PBEsol+SOC run on CsCaP (P4/nmm) finished: mh* (harmonic average over directions) = 1.090 m_0
vdW-DF-C09 run on Tl2SCl6 (No. 225) finished: mh* (harmonic average over directions) = 0.929 m_0
PBEsol run on MgAu2SiO4 (No. 12) (remark: doubtful: the gap is so narrow that the bands may be inverted) finished: mh* (harmonic average over directions) = 0.431 m_0
r2SCAN run on Au3AlGa2O6 (C2/m) (remark: doubtful) finished: mh* (harmonic average over directions) = 0.403 m_0
r²SCAN+D3(BJ)-ATM run on AlRbCl6 (No. 1) (remark: doubtful) finished: mh* (harmonic average over directions) = 4.471 m_0
r²SCAN+D3(BJ) run on ordered Ba0.25Sr0.75O2 (No. 71) finished: mh* (harmonic average over directions) = 2.571 m_0
r2SCAN run on BaGeF4 (No. 38) (remark: doubtful) finished: mh* (harmonic average over directions) = 2.268 m_0
r²SCAN+SOC run on TlYGeI6 (No. 149) finished: mh* (harmonic average over directions) = 1.690 m_0